{"formula": "Sc3TiAu4", "sg": "No. 123", "xc": "MACE-MPA-0 (machine-learned potential)", "Voigt–Reuss–Hill shear modulus [GPa]": 35.41, "modulus of elasticity (Hill average) [GPa]": 94.15, "elastic tensor component C11 [GPa]": 119.6, "elastic tensor component C12 [GPa]": 77.46, "elastic tensor component C13 [GPa]": 78.20, "elastic tensor component C33 [GPa]": 120.7}
{"formula": "cubic perovskite SrFeO3", "sg": "No. 221", "xc": "r2SCAN", "DOS near E_F (about ±0.4 eV) [states/eV per atom]": 0.162, "spin polarisation near the Fermi level [%]": 11.48, "highest phonon frequency at q = 0 for the cell used in the calculation [1/cm]": 535.3, "largest atomic spin magnetic moment [μ_B]": 3.309, "lab value": "ordered moment 2.7 μB (perovskite, for Fe, 77 K, helical spin structure)"}
{"formula": "Ag2LiRhH6", "sg": "Fm-3m", "xc": "r2SCAN", "harmonic average of the effective mass of holes over crystal directions [m₀]": 1.187, "highest phonon frequency at q = 0 for the cell used in the calculation [1/cm]": 2075}
{"formula": "ZnCu3O4", "sg": "Pm-3m", "xc": "RPA@r²SCAN", "remark": "doubtful: the cell and its end members may not have kept one structure", "formation energy referenced to the Fm-3m phases of ZnO and CuO [meV/atom]": 2.560}
{"formula": "GaAl2As3", "sg": "No. 119", "case": "P = 3 GPa", "xc": "LDA", "cell volume per atom [A^3/atom]": 21.6}
{"formula": "Co2GaGe", "sg": "No. 225", "case": "+3% biaxial strain parallel to (001)", "xc": "HSE06", "DOS near E_F (about ±0.2 eV) [states/eV per atom]": 0.271, "spin polarisation near the Fermi level [%]": -24.39, "largest atomic spin magnetic moment [μ_B]": 1.123, "strain energy E_s [meV/atom]": 17.22, "avg. in-plane stress (+ = tension) [GPa]": 7.239}
{"formula": "NbNiGe", "sg": "No. 129", "xc": "r2SCAN", "DOS near E_F (about ±0.2 eV) [states/eV per atom]": 0.812, "direction-averaged Drude plasma frequency [eV]": 3.740, "ab-plane unscreened plasma frequency [eV]": 3.059, "c-axis unscreened plasma energy [eV]": 4.821, "product of resistivity and electron mean free path, averaged over directions [10⁻¹⁶ Ω m²]": 11.99, "basal-plane resistivity scaling figure of merit (ρ_0λ) [10⁻¹⁶ Ω m²]": 17.14}
{"formula": "MgScCu2", "sg": "Fm-3m", "xc": "PET-OMAD-S (machine-learned potential)", "Voigt–Reuss–Hill shear modulus [GPa]": 39.35, "modulus of elasticity (Hill average) [GPa]": 101.9, "elastic tensor component C11 [GPa]": 112.0, "elastic tensor component C12 [GPa]": 67.91, "elastic tensor component C44 [GPa]": 57.99, "isotropic Poisson ratio (VRH)": 0.294}
{"formula": "ordered Cd0.5Zn0.5S", "sg": "No. 31", "xc": "r2SCAN", "min. optical phonon freq. at Γ (imag. as negative) [1/cm]": 45.13, "directionally averaged lattice thermal conductivity κ_L at 300 K [W/(m K)]": 9.549, "direction-averaged lattice contribution to the thermal conductivity at 300 K with every element isotopically pure [W/(m K)]": 9.968}
{"formula": "MgAgAlTe3", "sg": "Cm", "xc": "PET-OMat-S (machine-learned potential)", "min. optical phonon freq. at Γ (imag. as negative) [1/cm]": 34.30}
{"formula": "Ga3AlPN3", "sg": "No. 6", "case": "[100] axis strained uniaxially by -0.8%", "xc": "HISS", "theoretical band gap [eV]": 1.43}
{"formula": "Li2CuGaF6", "sg": "C2/m", "xc": "PBEsol", "average ε_∞": 2.404, "n_∞ (orientational average)": 1.550}